DFT results

We ran SCAN on YAg2Au2In [Imm2] (remark: doubtful: it includes the strain energy of another functional's geometry) and found that its ΔH_mix relative to YAg4In (F-43m) and YAu4In (F-43m) is -43.56 meV/atom.